Calculated properties

When cubic spinel cadmium indate is calculated with DFT-PBEsol, the lowest zone-center optical phonon frequency (negative if imaginary) is 81.59 cm⁻¹.